crystal, case, theory, remark, defect level (+1/0) above EV of a-InGaZnO4 [eV]
interstitial hydrogen near the interface between amorphous SiO2 and the underlying amorphous InGaZnO4, "depth of 5.7 Å in amorphous SiO2 from interface 1, 1 O neighbor(s) in charge state +1, 1 Si neighbor(s) in charge state -1", TASK, one site in one model; one charge is only metastable; its depth differs with its charge; the same calculation in HSE06 missed its lab check, 3.70